r2SCAN + dilute-defect thermodynamics run on Re2Al [No. 139], Al-rich by 0.2 at.% (remark: this method missed its lab check on diffusion in compounds) finished: Arrhenius activation energy of D_c for the Re antisite-vacancy pair at 300 °C, including defect formation and migration = 11.13 eV